Simulation summary

low-density non-crystalline InGaZnO<sub>4</sub> (mass density 4.75 g/cm³), O atom (neighbours Zn at 1.92 Å (which has 4 O), In at 2.00 Å (4 O), In at 2.08 Å (5 O); 2.39 Å from the defect) at an O vacancy (charge +2; the missing O was bonded to 3 In; nearest metals In at 2.4 Å, In at 2.6 Å, In at 2.9 Å, Zn at 3.1 Å and In at 4.0 Å), 1 eV line broadening, absolute energy scale set by the measured peak of ZnO by r²SCAN with a full core hole (remark: such values missed their lab check; a learned potential made the glass) => onset of the O K-edge absorption (where the cross-section reaches 0.25 Mb) 530.70 eV, centroid of the O K-edge absorption (over 528 to 548 eV) 538.41 eV, peak energy of the O K-edge absorption (1st of 4 peaks) 533.8 eV, peak energy of the O K-edge absorption (2nd of 4 peaks) 535.6 eV, peak energy of the O K-edge absorption (3rd of 4 peaks) 540.4 eV, peak energy of the O K-edge absorption (4th of 4 peaks) 543.6 eV